DFT results

Ba<sub>2</sub>CaAl<sub>3</sub>Si<sub>3</sub> in #155 / r²SCAN / total magnetic moment per atom 0.00 μB/atom